DFT results

NbGaAl2(112) (I-4m2) was studied in DFT (r2SCAN), where its surface formation energy equals 1.70 J/m2.